Relaxed structures from a DFT study of interstitial Ni at the 90° Shockley partial in Ge (Fd-3m)

They can include metastable forms and reference structures, such as a clean host or a free molecule. Learned potentials proposed many of the starting structures, and made any amorphous part.

The defect in the dipole's cell (Ge576Ni), relaxed in r2SCAN:
577
Lattice="19.6782 -19.7375 0.0104 21.9969 19.7375 -0.0297 0 0 16.0607" pbc="T T T"
Ge 20.504 -16.854 0.016
Ge 22.785 -16.017 0.014
Ge 15.735 -13.563 0.012
Ge 22.696 -13.558 0.01
Ge 18.054 -12.736 0.014
Ge 24.975 -12.692 0.007
Ge 11.008 -10.294 0.016
Ge 18.022 -10.269 0.01
Ge 24.949 -10.249 0.004
Ge 20.345 -9.45 0.008
Ge 20.376 -6.987 0.008
Ge 27.273 -6.988 -0.007
Ge 15.733 -6.159 0.003
Ge 22.701 -6.163 0.003
Ge 29.581 -6.18 0.018
Ge 8.612 -6.143 0.009
Ge 36.312 -3.791 -0.014
Ge 8.528 -3.667 -0.002
Ge 15.835 -3.689 0.003
Ge 22.807 -3.702 0.005
Ge 29.63 -3.73 0.023
Ge 3.827 -2.877 0.021
Ge 18.208 -2.88 0.002
Ge 25.139 -2.878 -0.005
Ge 18.522 -0.428 0.01
Ge 1.127 0.416 0.032
Ge 20.856 0.417 -0.009
Ge 35.519 2.813 -0.002
Ge 7.672 2.917 -0.005
Ge 21.151 2.869 0.002
Ge 14.357 3.018 0.017
Ge 30.608 3.599 0.048
Ge 23.498 3.702 0.001
Ge 37.822 3.707 -0.005
Ge 16.66 3.762 0.003
Ge 30.647 6.1 0.017
Ge 16.721 6.197 0.006
Ge 23.609 6.163 -0.001
Ge 33 6.939 -0.012
Ge 19.026 7.005 -0.002
Ge 25.95 6.976 0.002
Ge 25.981 9.445 -0.002
Ge 12.158 9.454 -0.013
Ge 19.047 9.452 0
Ge 14.464 10.233 0.029
Ge 21.35 10.281 -0.008
Ge 28.314 10.262 0.009
Ge 21.314 12.739 -0.01
Ge 28.289 12.74 -0.005
Ge 16.723 13.511 -0.019
Ge 23.618 13.565 -0.012
Ge 23.521 16.025 -0.014
Ge 18.89 16.83 -0.017
Ge 31.94 -2.941 0.093
Ge 3.493 -0.413 0.083
Ge 7.949 0.449 0.072
Ge 14.449 12.661 0.076
Ge 13.925 0.641 0.276
Ge 32.504 -0.6 0.743
Ge 11.604 0.648 1.305
Ge 34.811 -0.628 1.755
Ge 11.042 3 1.842
Ge 12.198 -6.082 1.943
Ge 12.234 -3.577 1.875
Ge 24.337 0.406 1.942
Ge 8.716 7.068 1.937
Ge 17.046 -16.853 2.021
Ge 19.34 -16.014 2.024
Ge 19.235 -13.556 2.018
Ge 26.125 -13.526 1.999
Ge 14.505 -12.794 2.018
Ge 21.538 -12.731 2.015
Ge 14.502 -10.297 2.01
Ge 21.504 -10.274 2.012
Ge 28.377 -10.247 1.981
Ge 16.841 -9.463 2.02
Ge 30.691 -9.493 2.001
Ge 9.839 -9.435 2.026
Ge 23.807 -9.438 2.012
Ge 30.683 -7.074 2.007
Ge 16.876 -6.983 2.022
Ge 23.836 -6.987 2.011
Ge 9.844 -6.925 2.012
Ge 19.222 -6.171 2.018
Ge 26.146 -6.168 2.003
Ge 5.033 -3.687 2.034
Ge 19.329 -3.703 2.021
Ge 26.24 -3.715 2.004
Ge 35.22 -3.019 2.016
Ge 21.678 -2.876 2.01
Ge 28.554 -2.912 2.042
Ge 7.355 -2.826 2.043
Ge 14.679 -2.817 1.988
Ge 21.966 -0.421 1.992
Ge 28.804 -0.45 1.972
Ge 17.493 0.421 2.04
Ge 39.369 0.42 1.988
Ge 4.264 2.887 2.015
Ge 17.719 2.878 2.015
Ge 24.656 2.86 1.996
Ge 34.172 3.529 1.997
Ge 27.049 3.648 1.994
Ge 20.04 3.704 2.011
Ge 6.508 3.769 1.98
Ge 13.271 3.896 1.998
Ge 27.127 6.13 1.998
Ge 34.16 6.053 1.991
Ge 20.146 6.161 2.006
Ge 13.299 6.301 2.011
Ge 29.488 6.928 2.041
Ge 15.611 7.024 2.017
Ge 22.465 6.994 2.005
Ge 15.616 9.449 2.031
Ge 29.506 9.431 2.016
Ge 22.499 9.456 2.003
Ge 17.904 10.278 2.007
Ge 24.82 10.281 2.002
Ge 17.866 12.723 2.004
Ge 24.794 12.748 2
Ge 20.153 13.554 2
Ge 27.115 13.582 2.003
Ge 20.051 16.004 1.989
Ge 22.329 16.847 1.992
Ge 22.017 19.31 2.004
Ge 32.965 -6.264 2.093
Ge 32.946 -3.834 2.125
Ge 15.178 -0.386 2.086
Ge 4.669 0.435 2.089
Ge 31.709 2.763 2.115
Ge 7.083 -0.355 2.197
Ge 31.087 0.359 2.462
Ge 11.741 -0.357 3.609
Ge 35.775 0.36 3.844
Ge 11.13 -2.765 3.91
Ge 38.184 -0.437 3.942
Ge 27.662 0.381 3.95
Ge 9.887 3.855 3.862
Ge 9.873 6.278 3.921
Ge 20.513 -16.85 4.031
Ge 22.791 -16.009 4.032
Ge 15.728 -13.582 4.02
Ge 22.691 -13.558 4.023
Ge 18.049 -12.749 4.023
Ge 24.979 -12.727 4.017
Ge 11.007 -10.302 4.027
Ge 18.023 -10.283 4.021
Ge 24.94 -10.283 4.015
Ge 20.344 -9.46 4.02
Ge 27.233 -9.464 3.997
Ge 13.335 -9.428 4.009
Ge 20.378 -6.998 4.019
Ge 27.236 -7.037 4.009
Ge 13.352 -6.923 3.986
Ge 29.545 -6.302 4.012
Ge 22.698 -6.167 4.017
Ge 8.682 -6.054 4.031
Ge 15.715 -6.131 4.027
Ge 29.573 -3.896 4.029
Ge 36.337 -3.774 4.044
Ge 22.804 -3.71 4.013
Ge 15.79 -3.649 4.035
Ge 8.669 -3.533 4.024
Ge 3.799 -2.886 4.031
Ge 18.185 -2.865 4.03
Ge 25.126 -2.885 4.008
Ge 3.476 -0.422 4.037
Ge 25.348 -0.428 3.989
Ge 1.15 0.426 4.012
Ge 20.874 0.414 4.036
Ge 28.163 2.813 4.039
Ge 35.489 2.829 3.98
Ge 14.293 2.906 3.982
Ge 21.165 2.869 4.015
Ge 7.621 3.017 4.015
Ge 16.606 3.705 4.019
Ge 23.513 3.698 4.004
Ge 37.811 3.687 3.989
Ge 16.701 6.157 4.021
Ge 23.621 6.166 4.006
Ge 32.998 6.925 4.01
Ge 19.008 6.981 4.012
Ge 25.965 6.982 4.003
Ge 12.16 7.072 4.014
Ge 19.038 9.433 4.009
Ge 12.153 9.491 4.02
Ge 26.001 9.461 4.004
Ge 14.465 10.249 4.035
Ge 21.34 10.269 4.011
Ge 28.339 10.298 4.014
Ge 21.306 12.726 4.007
Ge 28.337 12.794 4.005
Ge 16.72 13.522 4.022
Ge 23.608 13.554 4.005
Ge 23.503 16.011 3.998
Ge 18.903 16.847 3.996
Ge 18.502 -0.413 4.087
Ge 14.035 0.444 4.064
Ge 30.643 6.083 4.082
Ge 14.446 12.674 4.065
Ge 31.799 -2.991 4.166
Ge 30.607 3.578 4.15
Ge 8.05 0.629 4.301
Ge 31.222 -0.648 4.752
Ge 10.359 0.64 5.342
Ge 28.906 -0.645 5.768
Ge 39.356 0.412 5.946
Ge 10.921 2.982 5.87
Ge 17.018 -16.862 6.033
Ge 19.321 -16.027 6.037
Ge 19.224 -13.567 6.035
Ge 26.123 -13.51 6.039
Ge 14.553 -12.741 6.028
Ge 21.529 -12.742 6.033
Ge 14.527 -10.262 6.014
Ge 21.493 -10.285 6.031
Ge 28.385 -10.258 6
Ge 23.796 -9.458 6.022
Ge 30.684 -9.46 6.036
Ge 9.837 -9.442 6.036
Ge 16.861 -9.447 6.026
Ge 16.892 -6.977 6.023
Ge 23.817 -7.011 6.025
Ge 30.68 -7.039 6.043
Ge 9.843 -6.936 6.034
Ge 19.234 -6.168 6.025
Ge 26.122 -6.206 6.017
Ge 12.192 -6.09 6.01
Ge 26.181 -3.77 6.021
Ge 5.015 -3.708 6.028
Ge 19.344 -3.706 6.025
Ge 12.221 -3.587 5.985
Ge 28.483 -3.025 6.012
Ge 21.692 -2.875 6.024
Ge 35.172 -2.922 6.025
Ge 7.317 -2.822 6.02
Ge 34.892 -0.453 5.958
Ge 21.986 -0.423 6.037
Ge 24.321 0.421 6.02
Ge 4.27 2.9 6.029
Ge 17.705 2.868 6.028
Ge 24.634 2.875 6.023
Ge 13.231 3.742 5.998
Ge 20.036 3.695 6.019
Ge 27.006 3.687 6.022
Ge 34.314 3.667 6.026
Ge 6.52 3.793 6.043
Ge 34.23 6.143 6.014
Ge 13.267 6.188 6.005
Ge 20.143 6.157 6.019
Ge 27.109 6.157 6.022
Ge 8.732 7.047 5.956
Ge 15.574 6.987 6.025
Ge 22.467 6.983 6.015
Ge 15.594 9.427 6.037
Ge 22.499 9.445 6.015
Ge 29.497 9.454 6.029
Ge 17.896 10.245 6.017
Ge 24.82 10.267 6.013
Ge 17.871 12.687 6.013
Ge 24.789 12.734 6.009
Ge 20.149 13.555 6.012
Ge 27.106 13.564 6.011
Ge 20.061 16.013 6.007
Ge 22.341 16.852 6.007
Ge 22.042 19.32 5.984
Ge 32.978 -6.265 6.08
Ge 32.953 -3.842 6.123
Ge 14.634 -2.816 6.068
Ge 6.804 -0.384 6.13
Ge 4.501 0.433 6.069
Ge 17.321 0.425 6.096
Ge 31.991 2.801 6.14
Ge 29.463 6.966 6.053
Ge 14.894 -0.348 6.204
Ge 32.613 0.389 6.45
Ge 10.228 -0.39 7.621
Ge 10.851 -2.802 7.916
Ge 27.947 0.345 7.868
Ge 36.04 0.381 7.929
Ge 9.889 3.841 7.912
Ge 20.505 -16.854 8.046
Ge 22.786 -16.017 8.044
Ge 15.736 -13.563 8.043
Ge 22.696 -13.559 8.04
Ge 18.054 -12.735 8.044
Ge 24.974 -12.693 8.037
Ge 11.008 -10.293 8.045
Ge 18.022 -10.268 8.04
Ge 24.948 -10.25 8.034
Ge 13.345 -9.453 8.024
Ge 20.345 -9.45 8.038
Ge 27.25 -9.433 8.008
Ge 13.378 -6.965 8.001
Ge 20.376 -6.987 8.039
Ge 27.27 -6.993 8.025
Ge 15.733 -6.159 8.033
Ge 22.701 -6.163 8.035
Ge 29.577 -6.19 8.046
Ge 8.612 -6.142 8.039
Ge 36.33 -3.797 8.002
Ge 8.528 -3.666 8.028
Ge 15.835 -3.69 8.033
Ge 22.807 -3.701 8.037
Ge 18.208 -2.881 8.033
Ge 25.14 -2.878 8.028
Ge 18.522 -0.429 8.041
Ge 25.521 -0.433 7.966
Ge 38.344 -0.435 7.987
Ge 20.855 0.417 8.021
Ge 28.207 2.813 7.988
Ge 35.525 2.821 8.034
Ge 7.672 2.918 8.026
Ge 21.15 2.869 8.031
Ge 14.357 3.018 8.046
Ge 23.496 3.702 8.029
Ge 37.827 3.708 8.026
Ge 16.66 3.761 8.031
Ge 30.649 6.091 8.043
Ge 16.722 6.196 8.031
Ge 23.608 6.163 8.029
Ge 9.865 6.263 7.965
Ge 32.998 6.939 8.018
Ge 12.164 7.037 8.008
Ge 19.026 7.003 8.027
Ge 25.949 6.976 8.03
Ge 25.981 9.446 8.027
Ge 12.159 9.458 8.015
Ge 19.048 9.45 8.028
Ge 14.461 10.248 8.045
Ge 21.35 10.281 8.022
Ge 28.313 10.265 8.038
Ge 21.315 12.739 8.019
Ge 28.288 12.742 8.025
Ge 16.723 13.505 8.01
Ge 23.619 13.565 8.018
Ge 23.522 16.026 8.017
Ge 18.9 16.835 8.011
Ge 29.614 -3.744 8.06
Ge 3.828 -2.876 8.051
Ge 3.496 -0.412 8.113
Ge 1.131 0.416 8.063
Ge 7.95 0.45 8.103
Ge 30.62 3.586 8.07
Ge 14.438 12.678 8.073
Ge 31.927 -2.99 8.17
Ge 13.925 0.64 8.305
Ge 32.486 -0.65 8.724
Ge 11.605 0.648 9.335
Ge 34.794 -0.635 9.757
Ge 12.234 -3.576 9.905
Ge 11.042 3 9.871
Ge 19.236 -13.556 10.049
Ge 26.124 -13.527 10.029
Ge 14.507 -12.791 10.048
Ge 21.538 -12.731 10.045
Ge 14.503 -10.295 10.041
Ge 21.504 -10.273 10.042
Ge 28.376 -10.249 10.012
Ge 30.689 -9.495 10.031
Ge 23.807 -9.438 10.043
Ge 30.683 -7.076 10.037
Ge 23.836 -6.987 10.042
Ge 9.844 -6.924 10.042
Ge 19.222 -6.17 10.048
Ge 26.145 -6.168 10.033
Ge 12.198 -6.081 9.973
Ge 26.243 -3.715 10.037
Ge 35.227 -3.023 10.026
Ge 21.677 -2.875 10.041
Ge 14.679 -2.816 10.018
Ge 28.817 -0.45 10.004
Ge 21.966 -0.42 10.022
Ge 24.337 0.407 9.971
Ge 39.37 0.42 10.018
Ge 4.263 2.887 10.046
Ge 17.718 2.879 10.045
Ge 24.653 2.861 10.023
Ge 34.171 3.54 10.027
Ge 27.045 3.65 10.015
Ge 20.039 3.704 10.041
Ge 6.508 3.768 10.011
Ge 13.271 3.896 10.027
Ge 27.126 6.131 10.026
Ge 34.161 6.06 10.02
Ge 20.145 6.161 10.036
Ge 13.298 6.301 10.039
Ge 15.61 7.025 10.04
Ge 22.464 6.994 10.035
Ge 8.716 7.067 9.967
Ge 15.616 9.449 10.045
Ge 29.505 9.434 10.042
Ge 22.498 9.456 10.033
Ge 17.905 10.275 10.034
Ge 24.82 10.281 10.032
Ge 17.868 12.718 10.03
Ge 24.794 12.748 10.03
Ge 20.153 13.555 10.028
Ge 27.114 13.582 10.033
Ge 20.05 16.007 10.021
Ge 22.329 16.847 10.023
Ge 22.018 19.31 10.033
Ge 17.047 -16.853 10.053
Ge 19.341 -16.013 10.055
Ge 16.842 -9.461 10.05
Ge 9.838 -9.433 10.054
Ge 16.877 -6.982 10.053
Ge 32.973 -6.293 10.113
Ge 5.033 -3.687 10.065
Ge 19.329 -3.703 10.052
Ge 28.556 -2.911 10.081
Ge 7.355 -2.826 10.074
Ge 15.178 -0.385 10.116
Ge 4.669 0.435 10.12
Ge 17.492 0.422 10.07
Ge 31.714 2.758 10.14
Ge 29.487 6.931 10.062
Ge 32.971 -3.875 10.166
Ge 7.084 -0.355 10.228
Ge 31.112 0.344 10.465
Ge 11.74 -0.357 11.639
Ge 35.765 0.366 11.845
Ge 11.13 -2.765 11.941
Ge 9.886 3.852 11.892
Ge 24.978 -12.727 12.047
Ge 24.941 -10.282 12.045
Ge 27.234 -9.463 12.027
Ge 13.336 -9.426 12.039
Ge 20.379 -6.998 12.05
Ge 27.241 -7.033 12.038
Ge 13.352 -6.922 12.016
Ge 29.549 -6.287 12.037
Ge 22.699 -6.166 12.047
Ge 22.803 -3.709 12.044
Ge 25.126 -2.884 12.038
Ge 25.348 -0.426 12.017
Ge 38.175 -0.436 11.967
Ge 1.148 0.425 12.043
Ge 27.66 0.387 11.972
Ge 35.489 2.836 12.003
Ge 14.293 2.907 12.012
Ge 21.164 2.87 12.045
Ge 7.62 3.015 12.045
Ge 16.606 3.708 12.048
Ge 23.512 3.699 12.033
Ge 37.812 3.692 12.02
Ge 16.699 6.161 12.049
Ge 23.62 6.167 12.036
Ge 9.871 6.275 11.951
Ge 32.999 6.931 12.039
Ge 19.008 6.981 12.042
Ge 25.965 6.982 12.032
Ge 12.159 7.068 12.044
Ge 19.037 9.433 12.039
Ge 12.151 9.486 12.049
Ge 26.001 9.462 12.034
Ge 21.339 10.269 12.041
Ge 28.339 10.298 12.043
Ge 21.305 12.727 12.037
Ge 28.337 12.794 12.035
Ge 16.727 13.519 12.048
Ge 23.607 13.554 12.035
Ge 23.501 16.011 12.03
Ge 18.896 16.848 12.028
Ge 20.512 -16.85 12.062
Ge 22.791 -16.009 12.063
Ge 15.73 -13.578 12.051
Ge 22.691 -13.558 12.054
Ge 18.051 -12.747 12.054
Ge 11.006 -10.298 12.057
Ge 18.024 -10.281 12.052
Ge 20.346 -9.459 12.05
Ge 8.682 -6.054 12.061
Ge 15.715 -6.13 12.058
Ge 29.589 -3.876 12.073
Ge 36.33 -3.778 12.059
Ge 15.79 -3.648 12.065
Ge 8.67 -3.533 12.054
Ge 3.798 -2.887 12.062
Ge 18.185 -2.864 12.06
Ge 3.474 -0.423 12.068
Ge 18.501 -0.411 12.118
Ge 14.035 0.445 12.095
Ge 20.873 0.415 12.066
Ge 28.149 2.818 12.062
Ge 30.641 6.097 12.102
Ge 14.471 10.222 12.061
Ge 14.466 12.64 12.071
Ge 31.834 -3.016 12.178
Ge 30.584 3.596 12.15
Ge 8.049 0.627 12.331
Ge 31.202 -0.585 12.805
Ge 10.359 0.639 13.373
Ge 28.894 -0.636 13.796
Ni 32.955 -1.717 13.889
Ge 10.921 2.981 13.901
Ge 14.529 -10.258 14.045
Ge 28.375 -10.271 14.03
Ge 26.124 -6.205 14.046
Ge 12.192 -6.09 14.041
Ge 26.183 -3.769 14.049
Ge 12.221 -3.587 14.016
Ge 28.484 -3.017 14.049
Ge 35.166 -2.955 14.048
Ge 34.905 -0.412 13.974
Ge 24.32 0.423 14.048
Ge 39.347 0.411 13.975
Ge 13.231 3.741 14.029
Ge 20.036 3.696 14.05
Ge 34.313 3.672 14.049
Ge 34.234 6.15 14.041
Ge 13.266 6.186 14.036
Ge 20.142 6.158 14.05
Ge 8.727 7.037 13.986
Ge 22.467 6.983 14.046
Ge 22.498 9.446 14.046
Ge 17.896 10.245 14.049
Ge 24.82 10.266 14.044
Ge 17.87 12.688 14.045
Ge 24.788 12.734 14.04
Ge 20.148 13.555 14.042
Ge 27.106 13.562 14.042
Ge 20.055 16.013 14.038
Ge 22.336 16.852 14.038
Ge 22.036 19.32 14.013
Ge 17.016 -16.862 14.064
Ge 19.319 -16.028 14.067
Ge 19.224 -13.567 14.065
Ge 26.119 -13.516 14.069
Ge 14.556 -12.735 14.058
Ge 21.529 -12.742 14.063
Ge 21.493 -10.285 14.061
Ge 23.797 -9.458 14.053
Ge 30.673 -9.483 14.067
Ge 9.837 -9.441 14.067
Ge 16.863 -9.444 14.056
Ge 30.647 -7.065 14.072
Ge 16.893 -6.976 14.053
Ge 23.818 -7.011 14.055
Ge 9.844 -6.936 14.065
Ge 32.976 -6.413 14.111
Ge 19.235 -6.167 14.055
Ge 5.014 -3.709 14.058
Ge 19.344 -3.705 14.055
Ge 21.691 -2.874 14.053
Ge 7.316 -2.822 14.05
Ge 14.634 -2.815 14.099
Ge 21.986 -0.422 14.066
Ge 4.499 0.431 14.099
Ge 17.321 0.427 14.127
Ge 4.268 2.897 14.059
Ge 17.705 2.871 14.059
Ge 24.632 2.876 14.053
Ge 31.96 2.871 14.145
Ge 27.003 3.69 14.052
Ge 6.517 3.789 14.073
Ge 27.109 6.159 14.052
Ge 15.575 6.984 14.058
Ge 29.463 6.968 14.082
Ge 15.596 9.423 14.073
Ge 29.496 9.455 14.059
Ge 32.967 -4.025 14.163
Ge 6.802 -0.385 14.16
Ge 14.894 -0.347 14.234
Ge 32.639 0.535 14.603
Ge 10.228 -0.39 15.651
Ge 10.851 -2.802 15.947
Ge 27.94 0.35 15.898
Ge 9.888 3.84 15.943
Ge 27.251 -9.43 16.038
Ge 13.378 -6.964 16.032
Ge 25.517 -0.432 15.995
Ge 38.343 -0.441 16.019
Ge 36.039 0.371 15.972
Ge 28.201 2.817 16.02
Ge 9.864 6.261 15.996
Ge 12.163 7.033 16.04
Ge 13.345 -9.452 16.055
